Computed values

LiIrS2 (space group P-3m1, no. 164), temperature: 300, bands: hse06, carriers: holes, doping: 19 by strained cells' stresses (r²SCAN) → AMSET input longitudinal modulus 143 GPa
disodium hydrogen phosphate (space group Pmn21, no. 31) by GGA-PBEsol → E_f -2.05 eV/atom [experiment: Na2HPO4 (P21/m): formation enthalpy = -1748.1 kJ/mol (298 K)]
thallium lead trichloride (space group Cmcm, no. 63) by r²SCAN+rVV10 → lowest optical phonon frequency 23 1/cm, highest phonon frequency 233 1/cm
SrPbBi (space group P63/mmc, no. 194) by r²SCAN → optical transmission window width above the lowest-energy plasmon 0.00 eV, width of the energy window where the principal components of Re ε differ in sign 0.00 eV, metric chroma (C*) 2, lightness L* 82, red–green coordinate a* -1, color coordinate b* -2
LuTaC2 (space group R-3m) by r²SCAN → mass per unit volume 12.68 g/cm3, crystal binding energy relative to isolated atoms 7.63 eV/atom, DOS(E_F) 0.133 per eV per atom
Li2SrTa2O7 (space group I4/mmm, no. 139) by an optimally tuned hybrid (PBE-based) → tuned short-range Fock exchange fraction α 24.6 %, WF spread Ω for the orbital used to tune the hybrid 1.21 Å²
Ba2SnSbO6 (space group Fm-3m, no. 225) by r²SCAN → mass per unit volume 6.90 g/cm3, crystal binding energy relative to isolated atoms 5.00 eV/atom, DOS(E_F) 0.081 per eV per atom
FeSi4P4 (space group P1, no. 1) by r²SCAN → mass per unit volume 3.39 g/cm3, E_hull (compound itself excluded from the hull) -24 meV atom⁻¹, crystal binding energy relative to isolated atoms 4.36 eV/atom
CaPtP (space group P63/mmc) by r²SCAN+rVV10, for the best-conducting or the mean polarisation → lowest plasmon resonance energy (max-conductivity or avg. polarization) 16.07 eV
pyrargyrite silver thioantimonite by r²SCAN+rVV10 → E_f -0.20 eV/atom [experiment: formation enthalpy = -141 kJ/mol (298 K, EMF)]
Tl2MgCl2 (space group R-3m, no. 166) by rev-vdW-DF2 → average volume per atom 27.8 A^3/atom
Dion–Jacobson CsBa2Nb3O10 by r²SCAN → mass per unit volume 5.63 g/cm3, crystal binding energy relative to isolated atoms 6.33 eV/atom
RbInW2O8 (space group P-3m1, no. 164) by r²SCAN → E_f -2.25 eV/atom
KSbS2 (space group C2/c, no. 15) by vdW-DF-cx → mass per unit volume 3.26 g/cm3 [experiment: density = 3.26 g/cm³ (monoclinic, X-ray density)]
ilmenite-type TiSnO3 (space group R-3, no. 148) by an independent-particle absorption spectrum (r²SCAN, shifted to HSE06's gap) → electronic contribution to the relative permittivity at the independent-particle level 4.99, long-wavelength birefringence in the independent-particle approximation 0.112, long-wavelength refractive index (IPA) 2.23, variation of the optical absorption onset with polarisation 0.46 eV, theoretical offset of the absorption edge above E_g 0.50 eV
BaSr4O5 (space group I4/mmm, no. 139) by r²SCAN+rVV10 → E_f -2.97 eV/atom